Calculated properties

At the r2SCAN+rVV10 level, a single Mo adatom on Al(111) with Zr in a quarter of its top layer (remark: functionals disagree on its spin; the added element's arrangement is assumed) shows a distance to the nearest Al atom (at the easiest hop's saddle) of 2.50 Å, a height above the clean surface's outermost atom (at the easiest hop's saddle) of 1.80 Å, a Bader charge (at the easiest hop's saddle) of -0.64 e and a magnitude of its Hirshfeld spin moment (at the easiest hop's saddle) of 3.65 μB.